DFT results

Within HSE06, Fe(TeO3)F(010) surface (P2_1/c, No. 14) (outermost layer F (out of O2F), subsurface a half layer of Fe, Te, O, O2F, 2 O (out of O2F) and O, from the bulk band edges) is found to have an IP of 8.41 eV.